At the r2SCAN level, DySr₂SbO₆ (#14) shows an average Bader volume per Sr atom of 16.6 Å3, an average Bader volume per Dy atom of 12.9 Å3, an average Bader volume per Sb atom of 8.8 Å3 and an average Bader volume per O atom of 14.3 Å3.
At the r2SCAN level, NbZr₃Hf₂N₆ (#12) shows an average Bader volume per Hf atom of 10.7 Å3, an average Bader volume per Zr atom of 11.3 Å3, an average Bader volume per Nb atom of 12.8 Å3 and an average Bader volume per N atom of 12.0 Å3.
According to r2SCAN, Cu₂Pd₃La₂ (#63) has an average Bader volume per La atom of 21.5 Å3, an average Bader volume per Pd atom of 22.8 Å3 and an average Bader volume per Cu atom of 15.1 Å3.
According to r2SCAN, Al₃V₄Y₂N₃ (#15) has an average Bader volume per Y atom of 14.1 Å3, an average Bader volume per V atom of 11.1 Å3, an average Bader volume per Al atom of 20.1 Å3 and an average Bader volume per N atom of 11.3 Å3.
At the r2SCAN+rVV10 level, C8H6ClFO3 (P21) shows an average Bader volume per C atom of 9.3 Å3, an average Bader volume per H atom of 4.7 Å3, an average Bader volume per O atom of 16.7 Å3, an average Bader volume per Cl atom of 29.9 Å3 and an average Bader volume per F atom of 16.0 Å3.
At the r2SCAN+rVV10 level, C₁₄H₁₃BrClN₃O₃ (#2) shows an average Bader volume per C atom of 9.3 Å3, an average Bader volume per H atom of 5.4 Å3, an average Bader volume per O atom of 16.1 Å3, an average Bader volume per N atom of 13.8 Å3, an average Bader volume per Br atom of 33.4 Å3 and an average Bader volume per Cl atom of 31.0 Å3.
At the r2SCAN level, Fe₉Mo₂Sc (#166) shows an average Bader volume per Sc atom of 10.7 Å3, an average Bader volume per Mo atom of 16.3 Å3 and an average Bader volume per Fe atom of 12.8 Å3.
At the r2SCAN level, Sn₂Au₂La (#11) shows an average Bader volume per La atom of 24.3 Å3, an average Bader volume per Au atom of 26.1 Å3 and an average Bader volume per Sn atom of 23.0 Å3.
According to r2SCAN, SnPd₄MgSc₂ (#166) has an average Bader volume per Sc atom of 10.5 Å3, an average Bader volume per Mg atom of 5.7 Å3, an average Bader volume per Pd atom of 22.7 Å3 and an average Bader volume per Sn atom of 19.6 Å3.
According to r2SCAN, Sc₄BaS₆ (#63) has an average Bader volume per Ba atom of 24.2 Å3, an average Bader volume per Sc atom of 10.7 Å3 and an average Bader volume per S atom of 27.1 Å3.
According to r2SCAN+U+rVV10, SnFe₂Cl₈ (#12) has an average Bader volume per Fe atom of 11.3 Å3, an average Bader volume per Sn atom of 21.9 Å3 and an average Bader volume per Cl atom of 32.4 Å3.
At the r2SCAN level, ordered AgSe₀.₅S₀.₅ (#8) shows an average Bader volume per Ag atom of 18.5 Å3, an average Bader volume per Se atom of 24.2 Å3 and an average Bader volume per S atom of 21.7 Å3.
At the r2SCAN level, Sr6CaMg2 (C2/m) shows an average Bader volume per Sr atom of 41.7 Å3, an average Bader volume per Ca atom of 30.6 Å3 and an average Bader volume per Mg atom of 68.4 Å3.
According to r2SCAN, Sr2TaN3 (C2/c) has an average Bader volume per Sr atom of 18.4 Å3, an average Bader volume per Ta atom of 12.3 Å3 and an average Bader volume per N atom of 19.2 Å3.
At the r2SCAN level, AlCsSi₃O₈ (#2) shows an average Bader volume per Cs atom of 35.6 Å3, an average Bader volume per Al atom of 3.5 Å3, an average Bader volume per Si atom of 2.8 Å3 and an average Bader volume per O atom of 18.2 Å3.
At the r2SCAN level, Sc₈GeAs₃Te₄ (#166) shows an average Bader volume per Sc atom of 11.8 Å3, an average Bader volume per Ge atom of 31.7 Å3, an average Bader volume per As atom of 31.4 Å3 and an average Bader volume per Te atom of 37.0 Å3.
According to r2SCAN, V4CrPt5 (P4/mmm) has an average Bader volume per V atom of 9.8 Å3, an average Bader volume per Cr atom of 10.5 Å3 and an average Bader volume per Pt atom of 18.6 Å3.
According to r2SCAN+U, U₄K₃O₁₂ (#166) has an average Bader volume per K atom of 17.9 Å3, an average Bader volume per U atom of 15.3 Å3 and an average Bader volume per O atom of 15.8 Å3.
At the r2SCAN level, Sc₅CSe₂ (#55) shows an average Bader volume per Sc atom of 14.4 Å3, an average Bader volume per C atom of 19.5 Å3 and an average Bader volume per Se atom of 28.7 Å3.
At the r2SCAN level, AlSrF₆ (#225) shows an average Bader volume per Sr atom of 17.9 Å3, an average Bader volume per Al atom of 3.0 Å3 and an average Bader volume per F atom of 17.0 Å3.
At the r2SCAN level, Sr2Zn3Ge (Fmmm) shows an average Bader volume per Sr atom of 20.3 Å3, an average Bader volume per Zn atom of 25.0 Å3 and an average Bader volume per Ge atom of 32.5 Å3.
At the r2SCAN level, ordered TiPtGa₀.₅Al₀.₅ (#187) shows an average Bader volume per Ti atom of 10.4 Å3, an average Bader volume per Pt atom of 25.6 Å3, an average Bader volume per Ga atom of 12.9 Å3 and an average Bader volume per Al atom of 6.9 Å3.
According to r2SCAN, WRb₂O₄ (#12) has an average Bader volume per Rb atom of 26.1 Å3, an average Bader volume per W atom of 12.2 Å3 and an average Bader volume per O atom of 19.4 Å3.
According to r2SCAN, Ga₂CuPdSr (#119) has an average Bader volume per Sr atom of 18.7 Å3, an average Bader volume per Pd atom of 22.7 Å3, an average Bader volume per Cu atom of 17.8 Å3 and an average Bader volume per Ga atom of 19.6 Å3.
At the r2SCAN level, LaCu3Au2 (P6/mmm) shows an average Bader volume per La atom of 21.6 Å3, an average Bader volume per Cu atom of 14.7 Å3 and an average Bader volume per Au atom of 20.8 Å3.
According to r2SCAN+rVV10, InBi₃S₆ (#36) has an average Bader volume per Bi atom of 21.9 Å3, an average Bader volume per In atom of 19.3 Å3 and an average Bader volume per S atom of 27.8 Å3.
At the r2SCAN+rVV10 level, C₉H₁₂O₄ (#2) shows an average Bader volume per C atom of 7.9 Å3, an average Bader volume per H atom of 5.9 Å3 and an average Bader volume per O atom of 16.9 Å3.
According to r2SCAN, AlZn₂Cu₆ (#12) has an average Bader volume per Cu atom of 12.9 Å3, an average Bader volume per Zn atom of 12.3 Å3 and an average Bader volume per Al atom of 8.1 Å3.
According to r2SCAN, Pd₂LaSbAs (#129) has an average Bader volume per La atom of 22.6 Å3, an average Bader volume per Pd atom of 20.0 Å3, an average Bader volume per Sb atom of 24.6 Å3 and an average Bader volume per As atom of 19.7 Å3.
At the r2SCAN level, RhMgCa (#62) shows an average Bader volume per Ca atom of 14.4 Å3, an average Bader volume per Mg atom of 8.0 Å3 and an average Bader volume per Rh atom of 40.6 Å3.
According to r2SCAN, RhRuCaGe₂ (#119) has an average Bader volume per Ca atom of 13.5 Å3, an average Bader volume per Ru atom of 19.9 Å3, an average Bader volume per Rh atom of 19.9 Å3 and an average Bader volume per Ge atom of 18.2 Å3.
At the r2SCAN level, Ni₆Ti₂Zr (#2) shows an average Bader volume per Zr atom of 12.7 Å3, an average Bader volume per Ti atom of 9.5 Å3 and an average Bader volume per Ni atom of 14.0 Å3.